Computed values

r2SCAN predicts that tetragonal MgNbRu2 (P4/mmm) has a mean imaginary part of the interband dielectric function from 800 to 2500 nm of 20.
r²SCAN+rVV10 gives tetragonal NiIn2SnTe (P4/mmm) a mean imaginary part of the interband dielectric function from 800 to 2500 nm of 27.
r2SCAN gives monoclinic Pd5Cu5Au2 (C2/m) a mean imaginary part of the interband dielectric function from 800 to 2500 nm of 32.
r2SCAN gives tetragonal SmNi2P2 (I4/mmm) a mean imaginary part of the interband dielectric function from 800 to 2500 nm of 26.
r2SCAN predicts that Sc2CoIr (P4/mmm) has a mean imaginary part of the interband dielectric function from 800 to 2500 nm of 36.
r2SCAN predicts that hexagonal MgPdPt (P6_3/mmc) has a mean imaginary part of the interband dielectric function from 800 to 2500 nm of 37.
r2SCAN gives rhombohedral Nb3Cr8Al (R3m) a mean imaginary part of the interband dielectric function from 800 to 2500 nm of 45.
r2SCAN gives tetragonal Sr2Mg3ZnGe4 (P-4m2) a mean imaginary part of the interband dielectric function from 800 to 2500 nm of 7.8.